1. clean C54-TiSi2(001), tetrakis(dimethylamido)hafnium adsorbed on a full inhibitor layer of 3-hexyne (bound by hexyne → C6H9* + H*; 2.6 per nm²), less one molecule per cell,, 1.57 nm² surface unit cell: r2SCAN+rVV10 (remark: the slab has a lower form) closest approach of the molecule's Hf to any surface Si atom 3.00 angstrom, closest approach of the molecule's N to any surface Ti atom 2.16 angstrom, height of the precursor's Hf relative to the undisturbed layer's topmost non-H atom -0.8 angstrom, q_Bader of the adsorbed molecule -0.12 e